r2SCAN run on dititanium nitride (Ti₂N) in P4₂/mnm, interstitial Pd atom (Pdᵢ) finished: Pd site moment, m(Pd) = 0 μB, defect relaxation volume = 14.6 Å³, d_min(Pd-Ti) = 2.31 Å, d_min(Pd-N) = 2.65 Å